Calculated properties

crystal	symmetry	case	method	remark	theoretical electronic band gap [eV]
GaAl2B2Sb5	R3m	-1.5% uniaxial strain along [0001], other dimensions held	PBEsol	-	0.0
RbBrF6	R-3m, no. 166	-	HSE06	-	5.2
Ir5LiAl4	P4/mmm	on the lattice of Ir5ZnAl4	HSE06	-	0.0
CsBH4	F-43m	-	HSE06	-	6.9
OsTeSe	Pmn21, no. 31	-	HSE06	-	1.3
ZrNbMo	Imma, no. 74	-	r2SCAN	-	0.0
cubic perovskite RbTaO3	-	on the lattice of KTaO3	r2SCAN50	-	6.7
V3S3SeTe2	Cm, no. 8	on the lattice of Mo3S3SeTe2	r2SCAN+D3(BJ)	doubtful: the gap is so narrow that the bands may be crossed or inverted	0.1